orthorhombic zirconium aluminum silicide (ZrAl2Si) (Cmcm); DFT-HSE06; lowest optical phonon at the zone centre (negative if imaginary) 128.3 cm⁻¹
monoclinic niobium cadmium bromide (NbCdBr4) (C2/m); HSE06+D3(BJ); lowest optical phonon at the zone centre (negative if imaginary) 50.58 cm⁻¹
orthorhombic indium gallium arsenide (InGa3As4) (Pmm2), -0.5% biaxial strain in the (010) plane; DFT-r2SCAN; lowest optical phonon at the zone centre (negative if imaginary) 58.33 cm⁻¹
orthorhombic magnesium hafnium zirconium oxide (Mg3Hf2ZrO9) (Cmmm); DFT-PBEsol; lowest optical phonon at the zone centre (negative if imaginary) -283.8 cm⁻¹
monoclinic KRbLaYTe4 (P2/m), -1.6% biaxial strain in the (001) plane; PET-OMat-S (machine-learned potential); lowest optical phonon at the zone centre (negative if imaginary) 43.73 cm⁻¹
monoclinic scandium thallium indium sulfide (Sc3Tl2InS6) (C2/m); PET-MAD-S 1.6 (machine-learned potential); lowest optical phonon at the zone centre (negative if imaginary) -38.10 cm⁻¹
trigonal beryllium sulphide (BeS) (P-3m1), on the lattice of BeSe; r2SCAN+D3(BJ); lowest optical phonon at the zone centre (negative if imaginary) 169.6 cm⁻¹
orthorhombic gadolinium scandate, +2% uniaxial strain along [100]; DFT-PBEsol; lowest optical phonon at the zone centre (negative if imaginary) 79.35 cm⁻¹
2H-SiGe, +2.4% shear strain between [11-20] and [0001]; DFT (LDA); lowest optical phonon at the zone centre (negative if imaginary) 66.32 cm⁻¹
orthorhombic Y3SbS2 (Immm); MACE-MPA-0 (machine-learned potential); lowest optical phonon at the zone centre (negative if imaginary) 58.48 cm⁻¹
TiRh3 (Pm-3m), +3% uniaxial strain along [111]; DFT-HSE06; lowest optical phonon at the zone centre (negative if imaginary) 139.8 cm⁻¹
Ti5Ru3 (P4/mmm); DFT-r2SCAN; lowest optical phonon at the zone centre (negative if imaginary) 86.46 cm⁻¹
trigonal TaWS2Se2 (P3m1), +3% biaxial strain in the (0001) plane, other dimensions held; rVV10; lowest optical phonon at the zone centre (negative if imaginary) 16.75 cm⁻¹
tetragonal indium aluminum antimonide (In4AlSb5) (I-4m2), +2.25% shear strain between [110] and [001]; PET-OMat-S+D3(BJ) (machine-learned potential); lowest optical phonon at the zone centre (negative if imaginary) 24.78 cm⁻¹
tetragonal Al5As4Sb (I-4m2), -1% uniaxial strain along [001]; DFT-PBEsol; lowest optical phonon at the zone centre (negative if imaginary) 57.03 cm⁻¹; mean lattice thermal conductivity at 300 K 32.31 W/(m K); lattice thermal conductivity across the c axis at 300 K 38.27 W/(m K); mean lattice thermal conductivity at 300 K with a single isotope of each element 32.53 W/(m K)
Cs2TiTeO6 (Fm-3m); MACE-MPA-0 (machine-learned potential); lowest optical phonon at the zone centre (negative if imaginary) -235.3 cm⁻¹
Pb4SSe2Te (P4/mmm), +1% biaxial strain in the (001) plane, other dimensions held; PET-MAD-S 1.6 (machine-learned potential); lowest optical phonon at the zone centre (negative if imaginary) -79.64 cm⁻¹
orthorhombic Mn2FeNi intermetallic (Pmm2), at 6 GPa; MACE-MPA-0 (machine-learned potential); lowest optical phonon at the zone centre (negative if imaginary) 136.4 cm⁻¹
CuAu-ordered CuGaS2 (P-4m2); rVV10; lowest optical phonon at the zone centre (negative if imaginary) 76.17 cm⁻¹
Na2InBiI6 (R3); DFT-HSE06; lowest optical phonon at the zone centre (negative if imaginary) 29.74 cm⁻¹
tetragonal MgYScPt2 intermetallic (I-4m2); DFT-r2SCAN; lowest optical phonon at the zone centre (negative if imaginary) 65.10 cm⁻¹
rhombohedral InAl5N4As2 (R3), +0.8% biaxial strain in the (0001) plane; DFT-r2SCAN; lowest optical phonon at the zone centre (negative if imaginary) 98.83 cm⁻¹; mean electronic relative permittivity 6.346; long-wavelength refractive index (mean over directions) 2.519
tetragonal ZrRh2Li intermetallic (P4/mmm), +3.6% shear strain between [110] and [001]; DFT-PBEsol; lowest optical phonon at the zone centre (negative if imaginary) 121.4 cm⁻¹
tetragonal lanthanum cobalt boride (LaCo2B2) (I4/mmm), -3% biaxial strain in the (001) plane; DFT-HSE06; lowest optical phonon at the zone centre (negative if imaginary) 125.2 cm⁻¹